Computed values

The (001) surface of NdNi2In [Pmma] was studied in RPA, on RPBE's structures, where its RPA adsorption energy of OH equals -1.38 eV.
Ba3V2S8 [R-3m] was studied in r²SCAN+rVV10, where its net magnetic moment μ equals 0.00 Bohr magnetons per atom.
BiGa₇Si₈O₂₈ [P1, #1] was studied in r2SCAN meta-GGA, where its calculated energy band gap equals 3.97 eV.
Within the study of a defect (r²SCAN+rVV10, against HSE06's band edges), manganese substituting for tantalum in Ta₂W₂O₁₁ [R3̄m, #166] is found to have a defect formation energy at mid-gap under the most favorable growth conditions of 1.52 eV and an E_form (lowest-energy defect site, midgap EF, growth conditions favouring the defect) of 1.52 eV.
Sc₂V₃O₈ [C2/m, #12] was studied in HSE06 hybrid DFT, where its calculated lowest direct bandgap equals 1.96 eV.
ordered CdTe₀.₂₅Se₀.₇₅ [Pmm2, #25] was studied in a search for surface states (r²SCAN+rVV10) (remark: may differ on a face or cut of like energy), where its calculated extent of unoccupied surface states into the band gap equals 0.00 eV, its calculated extent of occupied surface states into the band gap equals 0.04 eV and its calculated part of the energy gap Eg taken up by surface states equals 0.04 eV.
Within r2SCAN meta-GGA, Mg2AuZn [P21/m] is found to have a density of 7.16 g/cm³, a formation energy ΔEcp relative to the most competing phases of 30 meV/atom and an electronic density of states at the Fermi level N(EF) of 0.29 per eV per atom.
Within r2SCAN meta-GGA, the (20-21) surface of Ti4ZnN2 [P63/mmc] (remark: perhaps lowered by a distortion) is found to have a specific surface energy of 2.00 J/m².
Within r2SCAN meta-GGA, CuSn₁₂Si₁₆P₃ [P1, #1] is found to have a density of 4.27 g/cm³, a formation energy ΔEcp relative to the most competing phases of 179 meV/atom and an atomization energy per atom of 3.87 eV/atom.
Within HSE06 hybrid DFT, Ga₂Si₂O₇ [C2/c, #15] is found to have a calculated lowest direct bandgap of 5.98 eV.
K₂HgSnS₄ [I4̄2m, #121] was studied in HSE06 hybrid DFT, where its calculated energy band gap equals 2.96 eV.
Ti₃O₅ [C2/m, #12] was studied in r²SCAN+U, where its net magnetic moment μ equals 0.00 Bohr magnetons per atom.